Calculated properties

compound  symmetry  case  method  remark  result
CrSbF$_{6}$  R-3, #148  +3% [1-100]/[0001] shear strain  DFT-PBEsol  without LO-TO splitting  top zone-centre optical mode 556 1/cm
LaNiGe3  I4mm  -  PET-OMAD-S (machine-learned potential)  without LO-TO splitting  top zone-centre optical mode 256 1/cm
Al$_{3}$P$_{2}$Sb  Imm2, #44  -  DFT-r2SCAN  -  mass density 3.167 g/cm^3; average nearest-neighbor distance 2.416 Å; unit-cell parameter a 4.027 Å; b 12.09 Å; c 5.700 Å; average distance from the Al site to its first coordination shell 2.437 Å
CGa2Mn2Y  P4/mmm  -3% strain along [100], no Poisson relaxation  OFR2  -  magnetic moment per atom 0.37 μB/atom